Calculated properties

Y4O in Pm-3m / DFT (r2SCAN) / a 4.964 Å
alpha-GeTe in R3m, lead atom occupying a germanium lattice site (PbGe), 1 of 27 replaced / DFT (r2SCAN) / a 4.201 Å / change in cell volume per atom 1.228 %
TiB in Pnma, Al substituting for B, 1 in 16 / DFT (r2SCAN) / a 6.168 Å / unit-cell parameter b 3.088 Å / cell parameter along the c axis 4.600 Å / mean dopant-site bond length (CN = 2) 2.091 Å / change in cell volume per atom 3.379 %
BiInS3 in Pnma, cadmium atom occupying a bismuth lattice site (CdBi), 1 of 8 replaced / DFT (r2SCAN) / a 9.462 Å / unit-cell parameter b 3.923 Å / cell parameter along the c axis 13.04 Å / mean dopant-site bond length (CN = 6) 2.846 Å / change in cell volume per atom -1.359 %
MgTi3O6, thin (11-20)-oriented layer, ca. 8 Å thick, in the ordered crystal's own setting / DFT-PBEsol / a 5.486 Å / unit-cell parameter b 7.533 Å / mean nearest-neighbour (NN) spacing 1.907 Å / vertical distance between the top and bottom atoms 7.022 Å
TiWCr2N2 in P4mm, sulfur atom occupying a nitrogen lattice site (SN) (next to 1 Cr, 1 Ti and 4 W), 1 of 8 replaced / DFT (r2SCAN) / a 2.982 Å / cell parameter along the c axis 7.344 Å / mean dopant-site bond length (CN = 6) 2.301 Å / change in cell volume per atom 4.679 %
Mo4Ni3 in Cmmm, titanium atom occupying a molybdenum lattice site (TiMo) (15-fold site), 1 of 16 replaced / DFT (r2SCAN) / a 4.746 Å / unit-cell parameter b 8.196 Å / cell parameter along the c axis 4.784 Å / mean dopant-site bond length (CN = 15) 2.843 Å / change in cell volume per atom 0.201 %
MnP-type PdSi, tin atom occupying a silicon lattice site (SnSi), 1 of 16 replaced / DFT (r2SCAN) / a 5.643 Å / unit-cell parameter b 3.458 Å / cell parameter along the c axis 6.177 Å / mean dopant-site bond length (CN = 8) 2.714 Å / change in cell volume per atom 2.079 %